DFT results

Formula	Space group	Case	Theory	Remark	Hole effective mass mh* harmonically averaged over directions [mₑ]
Li3PS4	I-42m, No. 121	(110)-plane biaxial strain: +1.5%, cell clamped out of plane	GLLB-SC	doubtful	1.740
ScAlO3	I4/mcm, No. 140	-	r2SCAN	doubtful	1.119